DFT results

Q: What does optB88-vdW//rev-vdW-DF2 give for the (101) facet of Al3Ta in I4/mmm (outer planes as cut: Ta/Al/Al/Al at depths of 0.0/0.9/1.8/2.6 Å, axes: 3.8 × 3.8 × 8.6 Å) (remark: not checked against measurements)?
A: The E_vac − EF is 3.69 eV.
As measured, Al3Ta (phase not stated) has a work function of 3 eV (1500 K, approximate).

Q: What does r2SCAN+rVV10 give for TiI4 adsorbed on amorphous Al2O3 with 7.2 OH per nm² (coverage 0.90 per nm², intact) (remark: not checked against measurements; partly dissociated, with a bond stretched by over 18%; one small patch, and a learned potential made the glass; the surface is metastable, as it has a lower form; a bond of the surface opens)?
A: The adsorption energy (negative if bound) is -1.71 eV.

Q: What does LDA give for monoclinic (P21/c) ZrO2 with Ti on 6.25% of the cation sites (clamped to the polar phase's (001) plane at +1% biaxial strain, in its own lowest orientation, one quasi-random Zr30Ti2O64 cell) (remark: not checked against measurements)?
A: The shortest pseudocubic lattice parameter is 5.045 Å, the length of the middle pseudocubic axis is 5.176 Å and the pseudocubic long-axis length is 5.253 Å.

Task: estimate the PBEsol result for diffusion of the interstitial N along the Σ5 (210)[001] symmetric tilt grain boundary in L12 Al3Sc (remark: not checked against measurements).
Answer: migration barrier Em, [001] direction 0.85 eV, migration barrier Em, [1-20] direction 0.93 eV, lowest activation energy for migration along the boundary minus that in the bulk -0.25 eV and migration barrier in the easiest direction minus the bulk's, plus the segregation energy -0.88 eV

Task: estimate the scalar-relativistic MP2 result for an isolated I⁰–Hf⁰ atom pair (lowest electronic state found, classical scattering by the repulsive part of the potential, by centre-of-mass energy) (remark: not checked against measurements; less sure, as one determinant describes the pair poorly).
Answer: diffusion cross section at 100 eV 5.82 Å², diffusion cross section at 300 eV 3.69 Å² and diffusion cross section at 1000 eV 2.08 Å²

Task: estimate the r²SCAN result for a gallium–platinum defect pair (Ga_{Si}–Pt_{Si}) in Si (net spin 0 μB at charge +1 and 1 μB at charge 0) (remark: such energies were too low in their lab check).
Answer: Eem for electron capture at q = +1 (vertical, if radiative) 0.40 eV, vertical photoionisation energy for electron release from charge state 0 0.59 eV, vertical emission energy for radiative capture of a hole by the defect in charge state 0 0.18 eV and vertical photoionisation energy for hole release from charge state +1 0.37 eV

Task: estimate the r2SCAN+rVV10 result for the reaction C4H7O* + H2O → butanal + OH* at a full inhibitor layer of butanal (bound by butanal → C4H7O* + ½ H2; 3.8 per nm²) on bare ruthenium(0001) (1.57 nm² cell).
Answer: lower bound on the saddle-point imaginary frequency 1247 cm^-1 and ZPE contribution to the energy of the transition state measured from the separated reactants -0.02 eV

Q: What does r2SCAN molecular dynamics give for one impact of a neutral 6.8 eV Xe atom on bare Pt(111) slab (incident at 45° from the normal, on a line that passes 1.69 Å from Pt at the top and 0.41 Å from Pt at the top, slab at 0 K, depths below the host's highest atom, negative above it) (remark: one trajectory, not a mean)?
A: The increase in potential energy at t = 109.1 fs is 2.13 eV, the increase in potential energy at t = 135.6 fs is 1.45 eV, the increase in potential energy at t = 187.1 fs is 1.27 eV, the increase in potential energy at t = 236.4 fs is 1.25 eV, the increase in potential energy at t = 285.7 fs is 1.02 eV and the increase in potential energy at t = 335.2 fs is 0.85 eV.